wurtzite ZnTe [P63mc] | GGA-PBEsol | total energy with respect to the P63/mmc structure: -213.5 meV atom⁻¹
monoclinic Y$_3$Sc$_3$AsTe$_5$ [No. 8] | HSE | DOS near E$_F$ (about ±0.4 eV): 0.390 states/eV per atom
trigonal HfSn$_2$SSe$_5$ [No. 156], +0.75% uniaxial deformation along [1$\bar{1}$00] | vdW-DF (remark: doubtful: the differences between the cells may be largely numerical noise or rounding) | m$_e$*: 0.42 m0
orthorhombic Sc$_6$Ni$_2$Ru$_3$ [No. 71] | GGA-PBEsol (remark: without LO-TO splitting) | highest phonon wavenumber at q = 0 (without LO–TO splitting): 293 1/cm
KLiNb2S6 [R3], +2% biaxial strain in the (10-10) plane | GLLB-SC | orientationally averaged effective hole mass (harmonic average): 0.849 m0
tetragonal MgPd$_5$Cu$_2$ [No. 139] | HISS | DOS near E$_F$ (about ±0.2 eV): 0.358 states/eV per atom
orthorhombic Nb$_6$Mg$_3$Ag [No. 38] | r2SCAN-L (remark: doubtful: it includes the strain energy of another functional's geometry) | enthalpy of formation: 0.1 eV/atom
cubic Ti$_2$Pt$_6$B [No. 225] | LDA | DOS near E$_F$ (about ±0.2 eV): 1.496 states/eV per atom | spin polarisation near the Fermi level: 44.41 % | largest local magnetic moment (spin contribution): 0.803 μB
Rb2SrF2I2 [I4/mmm] | GGA-PBEsol | lowest zone-center optical phonon frequency (negative if imaginary): 22.18 1/cm
rhombohedral Li$_2$SiWO$_6$ [No. 148], ordered R$\bar{3}$ structure with 0% unlike-atom pairs | vdW-DF-C09 (remark: doubtful: it includes the strain energy of another functional's geometry) | enthalpy of formation: -2.3 eV/atom
tetragonal Ba$_2$HgSe$_2$F$_2$ [No. 115] | SevenNet-0+D3(BJ) (machine-learned potential) (remark: without LO-TO splitting) | highest phonon wavenumber at q = 0 (without LO–TO splitting): 263 1/cm
HfTi2Pt4Sb4 [Ama2] | r²SCAN | enthalpy of formation: -0.9 eV/atom
monoclinic RuPdPt$_6$Ge$_4$ [No. 6] | GGA-PBEsol | volumetric mass density: 15.47 g/cc | avg. NN distance r$_{NN}$: 2.479 Å | lattice parameter a: 5.882 Å | b lattice parameter: 3.970 Å | lattice constant c: 7.669 Å | β (conventional cell): 90.82 degrees
orthorhombic HgSnS [No. 63], P = 0.5 GPa | HSE | theoretical VBM–CBM gap: 0.0 eV
cubic HfV [No. 221], up-up-down-down spin configuration | WC | magnetization M: 0.0 μ_B/atom
Mn2Al2Si [P-3m1] | mBEEF | DOS near E$_F$ (about ±0.2 eV): 0.537 states/eV per atom | spin polarisation near the Fermi level: -46.21 % | largest local magnetic moment (spin contribution): 2.479 μB
monoclinic Al$_6$As$_3$Sb$_2$Bi [No. 12] | SevenNet-0 (machine-learned potential) | arithmetic mean of the Voigt and Reuss shear moduli: 20.30 GPa | Young's modulus E in the Hill approximation: 54.94 GPa | ν (Hill average): 0.353 | v$_L$ (polycrystal): 4.078 km/s | S-wave velocity of the polycrystalline material: 1.943 km/s | Θ$_D$ (elastic): 233.7 K
MoNi9Bi2 [P4/mmm] | v2-sregTM | DOS near E$_F$ (about ±0.4 eV): 0.901 states/eV per atom
tetragonal Pb$_2$NbTaO$_6$ [No. 123], P = 8 GPa | r²SCAN | ΔV/V: -3.650 %
Hf4NbWN6 [Amm2] | r²SCAN | Θ$_D$ (elastic): 532.8 K
trigonal PtSn$_2$V$_2$S$_{10}$ [No. 164] | LDA (remark: doubtful: the average over energy may be far from the value at the Fermi level itself, and can even change the other way) | DOS near E$_F$ (about ±0.4 eV): 0.391 states/eV per atom
paraguanajuatite (Bi$_2$Se$_3$), -0.5% uniaxial deformation along [11$\bar{2}$0] | HSE06+D3 | lattice constant c: 29.56 Å | volumetric mass density: 7.486 g/cc | avg. NN distance r$_{NN}$: 2.882 Å | distance from selenium to the closest atom in its first coordination shell: 2.836 Å | distance from selenium to the furthest atom in its first coordination sphere: 3.067 Å | average transverse strain: 0.154 % [expt.: unstrained Bi2Se3 (R-3m): a = 4.14, c = 28.59 Å, density = 7.27 g/cm³ (solid at its melting point)]
tetragonal Pb$_2$Zn$_2$SeTe$_3$ [No. 115] | AK13 | strong-absorption onset (α = 10 μm⁻¹): 2.373 eV | reflectivity at 589 nm: 28.64 % | index of refraction at 589 nm: 3.246 | Im(ñ) at 589 nm: 0.407 | index of refraction at 193 nm: 1.316 | Im(ñ) at 193 nm: 1.576
trigonal Ba$_3$HfMn$_2$O$_9$ [No. 156] | GGA-PBEsol (remark: doubtful) | m$_e$*: 0.59 m0
tetragonal Ti$_8$MoWRh$_6$ [No. 139] | GGA-PBEsol | atomic volume: 15 Å3/atom
LuBr3 [P63/m] | HSE06+D3 | atomic volume: 36 Å3/atom
Pb3ZrHf2O9 [Cm] | LAK (remark: doubtful: it includes the strain energy of another functional's geometry) | enthalpy of formation: -2.9 eV/atom
hexagonal CsCuSe [No. 194] | r²SCAN | arithmetic mean of the Voigt and Reuss shear moduli: 22.72 GPa | Young's modulus E in the Hill approximation: 56.72 GPa | C$_{11}$: 83.66 GPa | C$_{12}$: 29.14 GPa | C$_{13}$: 14.62 GPa
tetragonal TaP [No. 109] | LDA | C$_{44}$: 121.2 GPa | ν (Hill average): 0.267 | v$_L$ (polycrystal): 5.841 km/s | S-wave velocity of the polycrystalline material: 3.292 km/s | Θ$_D$ (elastic): 440.4 K
trigonal MgCd$_3$SSe$_3$ [No. 156], -4.5% (0001) biaxial strain | HSE | lattice strain perpendicular to the (0001) planes: 3.906 %
rhombohedral Cu$_6$Sn [No. 166] | WC | theoretical VBM–CBM gap: 0.0 eV
Ta2HfSiC4 [P3m1] | GGA-PBEsol | lowest zone-center optical phonon frequency (negative if imaginary): 71.80 1/cm